Crystal  Space group  Case  Method  Remark  E_surf [J m⁻²]  observed
dhcp Pd  P63/mmc  (0001) surface, 15.8 Å film  MEAM (force field)  -  1.4  Pd (fcc, Fm-3m): mean surface energy = 2.1 J/m²
TaRuN (100)  P4/nmm  d_slab = 6.0 Å  DFT-PBE  -  2.6  -
MnWO4  P2/c  (001) surface, 10.0 Å film  PBE+U  doubtful: it includes the strain energy of another functional's geometry  0.9  -
rutile GeO₂ (001)  P4₂/mnm  d_slab = 7.3 Å  PBE+D3(BJ)  doubtful: it includes the strain energy of another functional's geometry  2.4  -
theta-TaN (112̄0)  P6̄m2  d_slab = 5.9 Å  PET-OMAD-S (machine-learned potential)  -  3.0  -
β-cristobalite SiO₂ (110)  I4̄2d  d_slab = 8.9 Å  PET-OMAD-S (machine-learned potential)  -  2.0  SiO2 (amorphous): mean surface energy = 0.27 J/m² (surface enthalpy)
MgZnO₂ (112̄0)  P3m1  d_slab = 6.6 Å  PW91  -  1.3  -
Rb₂Pd₃Se₄ (010)  Fddd  d_slab = 8.5 Å  DFT-PBE  -  0.7  -
A-type Eu₂O₃ (0001)  -  d_slab = 6.0 Å  SevenNet-0 (machine-learned potential)  -  0.5  -
Ga₂AlPAs₂ (010)  Imm2  d_slab = 4.0 Å  DFT-PBEsol  doubtful: it includes the strain energy of another functional's geometry  0.6  -
Au₂AgSn (112̄0)  P6̄m2  d_slab = 6.2 Å  PET-OMAD-S (machine-learned potential)  -  0.8  -
MnP-type IrSi (001)  Pnma  d_slab = 6.3 Å  DFT-PBEsol  -  2.4  -
HfTiO4  P2/c  (001) surface, 5.0 Å film  DFT-PBE  doubtful: it includes the strain energy of another functional's geometry  1.0  -
CdCu₂ (110)  I4/mmm  d_slab = 8.7 Å  PET-MAD-S 1.6 (machine-learned potential)  -  1.2  -
B11 TiAg (100)  -  d_slab = 10.1 Å  EAM (force field)  -  1.3  -
AlSb  F-43m  (110) surface, 17.4 Å film  DFT-PBEsol  -  0.6  -
gamma-CuCl (110)  -  d_slab = 9.4 Å  PET-OMat-S (machine-learned potential)  -  0.0  -
CdZnO₂ (112̄0)  P3m1  d_slab = 3.4 Å  MACE-MPA-0 (machine-learned potential)  -  0.5  -
Ga2PAs  P3m1  (11-20) surface, 7.8 Å film  DFT (LDA)  -  0.8  -
rocksalt SnSe (110)  -  d_slab = 8.4 Å  DFT-PBEsol  -  0.3  -
Ta₂WMoSi₈ (010)  Cmm2  d_slab = 12.0 Å  PET-OMAD-S (machine-learned potential)  -  2.2  -
Pb₄SnS₂Se₃ (112̄0)  R3̄m  d_slab = 4.3 Å  revTPSS  doubtful: it includes the strain energy of another functional's geometry  0.2  -
PbCdSSe (112̄0)  R3m  d_slab = 6.3 Å  DFT (r2SCAN)  doubtful: it includes the strain energy of another functional's geometry  0.4  -
B2 NiAl  Pm-3m  (110) surface, 4.1 Å film  DFT-PBE  -  1.6  -
GaAlP₂ (112̄0)  R3m  d_slab = 9.7 Å  LAK  doubtful: it includes the strain energy of another functional's geometry  1.0  -
TaNb₂C₃ (010)  Immm  d_slab = 4.4 Å  DFT (r2SCAN)  doubtful: it includes the strain energy of another functional's geometry  1.7  -
rocksalt RbBr (110)  Fm3̄m  d_slab = 14.5 Å  MACE-MPA-0 (machine-learned potential)  -  0.2  -
In₄GaP₂As₃ (100)  Imm2  d_slab = 6.4 Å  DFT (r2SCAN)  doubtful: it includes the strain energy of another functional's geometry  0.7  -
tetragonal Fe₂As (100)  P4/nmm  d_slab = 9.2 Å  DFT-PBEsol  doubtful: it includes the strain energy of another functional's geometry  1.7  -
CsKPtCl₃Br₃ (112̄0)  R3m  d_slab = 7.5 Å  r2SCAN+D3(BJ)-ATM  doubtful: it includes the strain energy of another functional's geometry  0.1  -
cubic PdSe₂ (001)  -  d_slab = 12.4 Å  PET-OMAD-S (machine-learned potential)  -  0.3  -
CoNiSi4  R-3m  (11-20) surface, 5.6 Å film  SevenNet-0 (machine-learned potential)  -  1.0  -